Computed values

According to r2SCAN+rVV10, the reaction O-H* + CoCp2 → O-Co(C5H5)* + CpH (CoCp2 = bis(cyclopentadienyl)cobalt) at a full inhibitor layer of acetic acid (bound by AcOH + OH* → C2H3O2* + H2O; 3.4 per nm²) on amorphous SiO2 with 4.1×10¹⁴ OH/cm² (1.45 nm² cell) (remark: not checked against measurements; an unconfirmed saddle; one patch of a glass that a learned potential made; the slab has a lower form) has an E_TS relative to the separated reactants of 0.99 eV, a surface reaction barrier starting from the adsorbed state of 1.60 eV and a transition-state energy difference between the inhibited and uninhibited surfaces (inhibited − uninhibited, each at its best site) of 0.97 eV.